Simulation summary

HSE run on hexagonal TiNbAl (P6_3/mmc, no. 194), +1.2% shear strain between [11-20] and [1-100] finished: calculated energy band gap = 0.0 eV